Q: What does PBEsol give for Pb₂CGe in R3m?
A: The volume is 24.8 Å³/atom.

Task: estimate the r2SCAN result for ordered ZnSe₀.₂₅Te₀.₇₅ in Cm.
Answer: volume 26.8 Å³/atom

Q: What does PET-OMAD-S (machine-learned potential) give for BaPdGe2 in R-3m?
A: The volume is 23.1 Å³/atom.

Task: estimate the PBEsol result for W4AlIn3O16 in P-1.
Answer: volume 11.6 Å³/atom

Task: estimate the PET-OMat-S (machine-learned potential) result for In2AlSb3 in Imm2.
Answer: volume 34.3 Å³/atom

Task: estimate the r2SCAN result for intermetallic Ca₂RuCuZn₆ in C2/m.
Answer: volume 19.6 Å³/atom

Q: What does PET-MAD-S 1.6 (machine-learned potential) give for GaAl4As3Sb2 in I-4m2?
A: The volume is 25.4 Å³/atom.

Task: estimate the r2SCAN result for intermetallic Ir₅RhCo₈ in C2 (remark: doubtful).
Answer: volume 12.5 Å³/atom

Q: What does PET-MAD-S 1.6+D3(BJ) (machine-learned potential) give for TiSiC₂ in R3m?
A: The volume is 11.5 Å³/atom.

Task: estimate the PBEsol result for RuCo2NiRh2Al6 in Pmm2.
Answer: volume 12.3 Å³/atom

Q: What does r2SCAN give for intermetallic Ti₈Ru₅Ir in P1?
A: The volume is 14.7 Å³/atom.

Q: What does r2SCAN give for Mg₆S₅Te in C222?
A: The volume is 24.3 Å³/atom.

Q: What does r2SCAN give for strontium scandium bismuth oxide (Sr₂ScBiO₆) in P2₁/c?
A: The volume is 13.8 Å³/atom.

Q: What does HSE06 give for BaTa₂Se₂S₄ in Cm?
A: The volume is 27.9 Å³/atom.

Q: What does MACE-MPA-0 (machine-learned potential) give for AgSnBi in R-3m?
A: The volume is 30.2 Å³/atom.

Q: What does r2SCAN give for intermetallic Pt₂Ni₃Cu in P4/mmm (remark: doubtful)?
A: The volume is 12.4 Å³/atom.